Relaxed structures from a DFT study of the ligand transfer F* + GaCl3 → Cl* + GaFCl2, which hands Cl to a top Zr atom (originally bonded to 5 F and 3 O) on fluorinated monoclinic ZrO2(-111), with 18.0 F per nm²

They can include metastable forms and reference structures, such as a clean host or a free molecule. Learned potentials proposed many of the starting structures, and made any amorphous part.

A slab (Cl3F48GaO48Zr36), relaxed in r2SCAN+rVV10 with the first 48 atoms held:
136
Lattice="11.9703 0 0 -4.9808 11.1149 0 0 0 27.5" pbc="T T F"
F 9.416 1.998 6.005
F 3.769 5.708 6.004
F -1.879 9.416 6
F 6.556 1.361 6.582
F 0.907 5.067 6.582
F 7.224 8.771 6.582
F 2.499 2.951 6.812
F 8.819 6.657 6.812
F 3.168 10.36 6.813
F -0.054 2.424 6.918
F 6.268 6.127 6.92
F 0.618 9.832 6.919
F 1.662 0.015 7.116
F 7.983 3.722 7.116
F 2.332 7.427 7.116
F 10.669 0.321 7.457
F 5.018 4.027 7.456
F -0.633 7.733 7.457
Zr 9.733 2.516 7.792
Zr 4.082 6.221 7.793
Zr -1.568 9.925 7.79
O 4.276 0.652 7.855
O -1.375 4.358 7.854
O 4.945 8.062 7.856
Zr 6.382 0.217 8.083
Zr 0.73 3.923 8.081
Zr 7.05 7.628 8.082
Zr 3.832 2.529 8.253
Zr -1.818 6.235 8.253
Zr 4.502 9.94 8.254
F 8.421 0.907 8.529
F 2.77 4.612 8.528
F -2.88 8.319 8.529
Zr 0.496 0.382 8.725
Zr 6.815 4.087 8.724
Zr 1.165 7.793 8.724
F 1.828 2.098 8.913
F 8.149 5.802 8.914
F 2.499 9.507 8.915
O 5.924 2.207 8.965
O 0.273 5.912 8.964
O 6.593 9.617 8.966
O -0.662 2.122 9.224
O 5.658 5.827 9.225
O 0.008 9.533 9.225
O 8.57 3.279 9.473
O 2.92 6.984 9.473
O -2.73 10.69 9.473
O 3.859 2.963 10.192
O -1.803 6.676 10.195
O 4.522 10.379 10.217
O 6.67 0.244 10.541
O 1.005 3.94 10.493
O 7.319 7.659 10.526
O 0.223 0.29 10.845
O 6.547 3.992 10.838
O 0.894 7.705 10.834
Zr 5.566 2.017 11.129
Zr -0.094 5.721 11.113
Zr 6.207 9.447 11.168
O 4.248 0.466 11.303
Zr -0.286 2.367 11.33
O -1.403 4.168 11.269
Zr 6.038 6.071 11.327
O 4.917 7.87 11.329
Zr 0.39 9.78 11.335
Zr 8.61 3.552 11.544
Zr 2.95 7.231 11.53
Zr -2.692 10.948 11.543
O 9.727 1.744 11.575
O 4.076 5.436 11.551
O -1.574 9.147 11.569
Zr 2.772 3.884 11.728
Zr -2.88 7.584 11.749
Zr 8.45 0.18 11.801
O 1.783 1.914 12.023
O 8.075 5.619 12.049
O 2.467 9.302 12.04
O 1.66 5.653 12.336
O 7.333 1.967 12.396
O -3.968 9.371 12.378
O 4.474 2.932 12.668
O -1.166 6.62 12.672
O 5.131 10.335 12.754
O -0.242 2.687 13.392
O 6.052 6.338 13.415
O 0.44 10.078 13.388
O 9.044 3.857 13.627
O 3.305 7.373 13.647
O 2.639 0.08 13.679
F 0.156 0.164 13.92
O 2.415 3.725 13.887
F 6.494 3.831 13.948
O -3.231 7.379 13.889
F 0.857 7.525 13.923
O 3.063 11.106 13.966
Zr 1.515 1.847 14.116
Zr 2.177 9.235 14.109
Zr 7.841 5.522 14.177
F 5.53 1.31 14.348
F -0.065 4.999 14.386
F 6.304 8.671 14.379
Zr 4.482 3.368 14.614
Zr -1.129 7.063 14.611
Zr 7.574 1.988 14.782
Zr 1.986 5.709 14.782
Zr -3.625 9.393 14.763
Zr 5.221 10.823 14.769
O 9.685 1.608 14.949
O -1.513 8.949 14.915
O 4.101 5.255 15.026
Zr 4.924 7.094 15.02
Zr -1.408 3.42 15.091
Zr -0.714 10.812 15.131
F 4.038 9.131 15.183
F 3.275 1.888 15.423
F -2.321 5.591 15.443
F 0.337 2.155 15.726
F 1.044 9.599 15.746
F 6.645 6.006 15.787
F 8.293 3.588 15.868
F 0.27 6.687 16.036
F 2.849 7.145 16.007
F 6.821 10.323 15.994
F -2.716 10.781 16.035
F 5.794 2.997 16.066
F 7.346 0.931 16.316
F 1.85 4.537 16.275
F 8.28 8.195 16.258
F 4.609 10.748 16.838
F 4.669 0.271 16.88
F 5.31 7.934 16.896
Cl -1.15 3.819 17.406
Ga 4.834 9.376 18.11
Cl 2.893 8.918 18.758
Cl 6.548 9.738 19.251

A slab (Cl3F48GaO48Zr36), relaxed in r2SCAN+rVV10 with the first 48 atoms held:
136
Lattice="11.9703 0 0 -4.9808 11.1149 0 0 0 27.5" pbc="T T F"
F 9.416 1.998 6.005
F 3.769 5.708 6.004
F -1.879 9.416 6
F 6.556 1.361 6.582
F 0.907 5.067 6.582
F 7.224 8.771 6.582
F 2.499 2.951 6.812
F 8.819 6.657 6.812
F 3.168 10.36 6.813
F -0.054 2.424 6.918
F 6.268 6.127 6.92
F 0.618 9.832 6.919
F 1.662 0.015 7.116
F 7.983 3.722 7.116
F 2.332 7.427 7.116
F 10.669 0.321 7.457
F 5.018 4.027 7.456
F -0.633 7.733 7.457
Zr 9.733 2.516 7.792
Zr 4.082 6.221 7.793
Zr -1.568 9.925 7.79
O 4.276 0.652 7.855
O -1.375 4.358 7.854
O 4.945 8.062 7.856
Zr 6.382 0.217 8.083
Zr 0.73 3.923 8.081
Zr 7.05 7.628 8.082
Zr 3.832 2.529 8.253
Zr -1.818 6.235 8.253
Zr 4.502 9.94 8.254
F 8.421 0.907 8.529
F 2.77 4.612 8.528
F -2.88 8.319 8.529
Zr 0.496 0.382 8.725
Zr 6.815 4.087 8.724
Zr 1.165 7.793 8.724
F 1.828 2.098 8.913
F 8.149 5.802 8.914
F 2.499 9.507 8.915
O 5.924 2.207 8.965
O 0.273 5.912 8.964
O 6.593 9.617 8.966
O -0.662 2.122 9.224
O 5.658 5.827 9.225
O 0.008 9.533 9.225
O 8.57 3.279 9.473
O 2.92 6.984 9.473
O -2.73 10.69 9.473
O 3.85 2.958 10.202
O -1.799 6.674 10.198
O 4.521 10.374 10.203
O 6.659 0.242 10.521
O 1.007 3.945 10.51
O 7.323 7.655 10.511
O 0.224 0.29 10.839
O 6.543 3.99 10.838
O 0.891 7.697 10.839
Zr 5.56 2.019 11.129
Zr -0.094 5.726 11.126
Zr 6.226 9.429 11.128
O 4.254 0.462 11.317
Zr -0.285 2.362 11.326
O -1.4 4.166 11.29
Zr 6.033 6.067 11.335
O 4.921 7.871 11.317
Zr 0.387 9.77 11.34
Zr 8.607 3.542 11.537
Zr 2.954 7.243 11.545
Zr -2.694 10.951 11.547
O 9.722 1.737 11.561
O 4.067 5.439 11.558
O -1.581 9.148 11.563
Zr -2.882 7.59 11.748
Zr 8.42 0.175 11.762
Zr 2.768 3.882 11.752
O 1.772 1.909 12.043
O 8.09 5.618 12.023
O 2.448 9.31 12.037
O 7.33 1.959 12.378
O 1.666 5.659 12.366
O -3.982 9.372 12.369
O 4.487 2.944 12.687
O -1.178 6.636 12.685
O 5.144 10.339 12.696
O -0.256 2.644 13.399
O 6.055 6.302 13.405
O 0.407 10.009 13.408
O 9.033 3.841 13.636
O 2.672 0.095 13.656
O 3.332 7.477 13.66
O 2.404 3.69 13.904
O -3.256 7.398 13.897
O 3.051 11.077 13.907
F 0.174 0.116 13.966
F 6.53 3.787 13.984
F 0.844 7.491 13.973
Zr 7.829 5.535 14.139
Zr 1.517 1.817 14.153
Zr 2.173 9.208 14.154
F 5.544 1.262 14.341
F 6.217 8.663 14.337
F -0.102 4.979 14.361
Zr 4.508 3.361 14.631
Zr -1.162 7.066 14.634
Zr 5.164 10.758 14.638
Zr 7.581 1.931 14.818
Zr 1.945 5.67 14.806
Zr -3.719 9.375 14.818
O 9.695 1.543 14.874
Zr -1.426 3.369 15.03
O 4.051 5.232 15.033
O -1.611 8.944 15.022
Zr 4.904 7.078 15.109
Zr -0.749 10.782 15.102
F 3.299 1.884 15.432
F -2.357 5.578 15.441
F 3.969 9.27 15.432
F 0.314 2.197 15.746
F 6.664 5.868 15.757
F 0.998 9.565 15.76
F 8.462 3.404 15.965
F 2.743 7.159 15.975
F 6.551 10.296 16.037
F -2.903 10.876 15.966
F 5.869 2.903 16.058
F 0.18 6.636 16.07
F 7.43 0.758 16.286
F 1.769 4.515 16.294
F 8.104 8.19 16.287
F 4.58 0.216 16.87
F -1.02 3.995 16.883
F 5.243 7.609 16.883
Cl 10.109 1.265 18.097
Ga -1.189 3.216 18.746
Cl 0.814 3.333 19.407
Cl 9.281 4.523 19.47
